Q: What does HSE06-D3(BJ)//r2SCAN+rVV10 give for the reaction O-SiHMe2* + O3 → O-SiHMe(OOOMe)* (oxidant's insertion; following O-H* + SiH2Me2 → O-SiHMe2* + H2; the grafted Si is bonded to one O of the surface) on SiO₂(101) surface (α-cristobalite) bearing 4.9 OH/nm² as single silanols (cell cross-section 1.63 nm² parallel to the surface) (remark: not checked against measurements)?
A: The adsorption energy prior to reaction, negative for binding is -0.27 eV and the energy of reaction from isolated reactants to product, at the best site identified is -3.11 eV.